compound  case  theory  remark  result
reactant complex (RC) of the protolysis Al(CH₃)₂Cl(g) + PH₃(g) → Al(CH₃)₂(PH₂)(g) + HCl(g)  singlet state  ωB97X-D3(BJ)  -  aluminum–chlorine distance for the bond that the reaction cleaves 2.16 Å; Al-Cl Mayer bond order (bond broken by the reaction) 1.02; hydrogen–phosphorus distance for the bond that the reaction cleaves 1.41 Å; H-P Mayer bond order (bond broken by the reaction) 0.96; r_Al–P (bond formed during the reaction) 2.52 Å; Al-P Mayer bond order (bond formed by the reaction) 0.45
amorphous InGaZnO_x (In/Ga/Zn molar ratio 1/2/1)  O atom (bonded to 1 In, 1 Ga and 1 Zn; 2.84 Å from the defect) at interstitial H (charge -1; as H on metal; nearest metals Ga at 1.7 Å, In at 2.1 Å, Zn at 3.5 Å, Ga at 3.6 Å and Ga at 3.8 Å)  LAK on r²SCAN geometries  such values missed their lab check; a learned potential made the glass; usually not the lowest form at this charge; includes a lasting rearrangement of the glass  ¹⁷O QCC (C_Q) 4.00 MHz
W substituting for Co at the Σ11 (113)[1-10] symmetric tilt grain boundary in fluorite CoSi2  one solute atom per 0.94 nm²  r²SCAN  not checked against measurements  segregation energy from its most stable form, off the lattice sites beside an empty Co site, in bulk CoSi2 (negative if bound) (most stable site) -1.88 eV
elementary step SiCl₂I₂* + * → SiClI₂* + Cl* on Mo₅Si₃(110) with Si termination  -  optB88-vdW//rev-vdW-DF2  the same calculation in rev-vdW-DF2 missed its lab check; DFT didn't follow the whole path  reaction barrier measured from the adsorbed reactant 0.02 eV; ETS − E(gas-phase reactant) -0.81 eV